{"compound": "ordered ZrBr1.5Cl1.5", "space_group": "No. 189", "system": "neutral Zr vacancy (V_Zr), supercell size: 24 atoms", "method": "LDA", "computed largest eigenvalue gap in the neighborhood of the Fermi level [eV]": 1.155, "computed E_gap (HOMO-LUMO) [eV]": 1.155}
{"compound": "Cr1 Ir5 Mo2", "space_group": "No. 38", "system": "neutral Cr on the Mo site (Cr_Mo) (next to 2 Cr, 8 Ir and 2 Mo), 32-site supercell, all Δμ = 0 relative to the elemental phases", "method": "HSE06", "remark": "doubtful: it includes the strain energy of another functional's geometry", "energy of formation [eV]": 1.6}
{"compound": "ordered CaZnSi0.5Ge0.5", "space_group": "No. 187", "system": "(11-20) face, thickness t = 4.2 Å", "method": "r2SCAN", "⟨d_NN⟩ [Å]": 2.563, "film thickness (nucleus to nucleus) [Å]": 2.094, "separation of the closest pair of atoms [Å]": 2.341}
{"compound": "V4Se3S5", "space_group": "Cm", "method": "rVV10", "D_calc [g/cm^3]": 4.409, "⟨d_NN⟩ [Å]": 2.401, "lattice parameter a [Å]": 11.45, "b lattice parameter [Å]": 6.597, "cell parameter along the c axis [Å]": 5.993, "angle between the a and c axes of the conventional cell [°]": 90.75}